* Si: silicon with 3 O and 1 Si added, structure 676b2c: PBEsol energy change from the start 0.64 eV